| compound | system | theory | remark | (+2/0) charge transition level above the VBM of 4H-SiC [eV] | EC − ε(+2/0) of 4H-SiC [eV] | +2/0 CTL referenced to the VBM of amorphous SiO2 [eV] | energy from the +2/0 transition level up to the amorphous SiO2 CBM [eV] |
|---|---|---|---|---|---|---|---|
| interstitial C near the interface of SiO2 on the polar faces of 4H-SiC (model 3) | 4.9 Å into the amorphous SiO2 from interface 1, the Si face, (0001), of 4H-SiC against SiO2, bonded to 1 O + 1 Si at charge +2, bonded to 1 O + 2 Si at charge -1 | DFT-HSE06 | one site in one model; includes a wider rearrangement of the stack; the defect moves or rebonds away from this site; not converged with the cell's size; its depth differs with its charge; this method missed its lab check | 0.34 | 2.80 | 3.00 | 4.48 |